1. amorphous InGaZnO4, Zn atom (bonded to 4 O at 1.93 to 2.05 Å), defect-free, quenched sample 8: HSE06 on r2SCAN geometries (remark: such values missed their lab check; a learned potential made the glass) ⁶⁷Zn NMR quadrupolar coupling parameter C_Q -24.4 MHz
2. bare Mo(110) surface, C atom (in C3H7Si; bonded to 2 H, C and Si) of reacted Si(nPr)Cl3 (split into C3H7Si (on Mo) and 3 × Cl (on Mo)), areal coverage of 0.89 per square nanometer: r2SCAN ΔSCF on r2SCAN+rVV10 geometries (remark: its lab check passed, but had no case like this; other products may be lower) C 1s core-level binding energy (CLBE, Fermi-level reference, aligned to one measured peak) 283.82 eV
3. OH-terminated amorphous SiO2 (4.1 OH nm⁻²), reaction O-[C3H9Si]* + MoO2Cl2 → O-MoOCl2(O[C3H9Si])* at a full inhibitor layer of (dimethylamino)trimethylsilane (bound by SiMe3(NMe2) + H* → SiC3H9* + C2H7N; 2.8 per nm²), 1.45 nm² surface unit cell, gas-phase pressure of 10 Pa: transition-state theory on optB88-vdW//r2SCAN+rVV10 (remark: not checked against measurements; an unconfirmed saddle; one patch of a glass that a learned potential made; the product can fall back, so it assumes a further step that takes 1 s; the slab has a lower form; with estimated vibrations) base-10 logarithm of the per-site net rate in s⁻¹ at 250 °C, assuming no competing reactions -11.0, base-10 logarithm of the per-site net rate in s⁻¹ at 400 °C, assuming no competing reactions -11.6, base-10 logarithm of the per-site net rate in s⁻¹ at 550 °C, assuming no competing reactions -12.0
4. pristine Ru(0001), reaction Hf(OiPr)4 → Hf(OiPr)3* + OiPr* (Hf(OiPr)4 = tetraisopropoxohafnium), 1.57 nm² surface unit cell, gas-phase pressure of 10 Pa: transition-state theory on rev-vdW-DF2//r2SCAN+rVV10 (remark: this method missed its lab check on sticking probabilities; the saddle may be that of another motion) log10 k_fwd (k_fwd in s⁻¹, adsorbed reactant) at 250 °C 8.1